Simulation summary

| formula | system | method | remark | ²⁹Si A-tensor principal component of least magnitude [MHz] | intermediate-magnitude principal value of the ²⁹Si hyperfine tensor [MHz] | silicon-29 hyperfine interaction along the principal axis of strongest coupling [MHz] |
|---|---|---|---|---|---|---|
| c-silicon | Nb interstitial defect, charge +1, spin 1, about C3v symmetry, nucleus: Si with 4 Si at 2.34 to 2.46 Å and 1 Nb at 2.81 Å, 2.81 Å from the atom with the most spin, mean of 3 alike | HSE06 hybrid DFT | sensitive to the k-mesh; the isotropic part lacks core polarization | -3.18 | 3.40 | 4.33 |